First-principles data

CH₃NCH₂(ads) on hex. MoSi₂(101̄1) (Si-term.) by detailed balance with unit sticking on optB88-vdW//rev-vdW-DF2 (remark: the same calculation in rev-vdW-DF2 missed its lab check on binding energies) -> log10 k_des (s⁻¹) at 200 °C -1.9, log10 k_des (s⁻¹) at 300 °C 1.6, log10 k_des (s⁻¹) at 400 °C 4.1
Si dangling bond back-bonded to one Ge, one O and one Si near the interface of HfO₂/SiO₂ on Si₀.₇₅Ge₀.₂₅(001) pseudomorphically strained to Si, 0.6 Å into the Si0.75Ge0.25 from interface 1, the upper (001) face of Si0.75Ge0.25 against SiO2, total charge 0, reaction: Si-H + HCl → Si-Cl + H2 by HSE (remark: one path at one site in one model; not checked against measurements) -> E(initial) w.r.t. isolated passivated site (q = 0) + gas-phase HCl -0.49 eV, energy of the activated complex (ref. charge-neutral passivated site alone and free HCl) 2.12 eV, energy of the reaction end point, taking the isolated charge-neutral passivated site plus HCl(g) as zero 0.07 eV, asymptotic reaction energy (separated reactants to separated products) -0.24 eV
a-InGaZnO (In:Ga:Zn = 3:1:2), H atom (neighbours Ga at 1.59 Å (which has 3 O), In at 2.29 Å (4 O); nearest O at 2.61 and 2.75 Å) at an O vacancy holding two H (charge 0; as two H on metals; the missing O was bonded to 2 In and 1 Ga; nearest metals Ga at 1.8 Å, In at 2.1 Å, In at 2.4 Å, Ga at 3.4 Å and Zn at 3.5 Å) by HSE06 on r2SCAN geometries (remark: such values missed their lab check, which had only other elements; a learned potential made the glass) -> ²H C_Q 0.072 MHz, asymmetry η_Q of the quadrupole coupling tensor 0.19
wurtzite Al₀.₇₅Sc₀.₂₅N doped with 16.7% Ga on the cation sites, (0001) film, ε_xx = ε_yy = +2%, single SQS cell (Al₂₈Sc₁₂Ga₈N₄₈) by r²SCAN (remark: not checked against measurements) -> open-circuit LA velocity along c, v_L^D 8.51 km s⁻¹
elementary step RhI₂* → RhI* + I* at the Al/Rh-terminated (110) surface of RhAl by harmonic transition-state theory on r2SCAN+rVV10//rev-vdW-DF2 (remark: the same calculation in rev-vdW-DF2 missed its lab check on barriers) -> base-10 logarithm of the forward reaction rate constant in s⁻¹ at 200 °C 6.3, base-10 logarithm of the forward reaction rate constant in s⁻¹ at 300 °C 7.4, base-10 logarithm of the forward reaction rate constant in s⁻¹ at 400 °C 8.1, log10 of the reverse rate constant in s⁻¹ at 300 °C, per site at unit coverages 9.6
first intermediate in the aqueous cleavage of the Si-H bond of Si(OSiH3)3-H (a cluster model of silicon's native oxide) by NH2O⁻, 3 further explicit waters, etchant at 1 mol/L, associative path; at this point: adduct by B3LYP-D4/C-PCM -> Si-H bond distance (bond to the leaving group) 1.490 angstrom
bare TiN(100) slab, butylamine adsorbed, supercell area of 1.16 nm² by transition-state theory on r2SCAN+rVV10 (remark: not checked against measurements) -> Arrhenius parameter E_a of molecular desorption at 250 °C 1.23 eV, base-10 logarithm of the Arrhenius A factor for non-dissociative desorption in s⁻¹ at 250 °C 17.9, common logarithm of k_des in s⁻¹ for the molecularly adsorbed species leaving intact at 150 °C 3.2, common logarithm of k_des in s⁻¹ for the molecularly adsorbed species leaving intact at 250 °C 6.0, common logarithm of k_des in s⁻¹ for the molecularly adsorbed species leaving intact at 350 °C 7.9, common logarithm of k_des in s⁻¹ for the molecularly adsorbed species leaving intact at 450 °C 9.3
OsCl₃ + Cl channel of gas-phase OsCl₄ dissociation by ωB97M-V//ωB97X-D3(BJ) (remark: not checked against measurements; a ground state's spin is unsure) -> 0 K bond dissociation energy 2.69 eV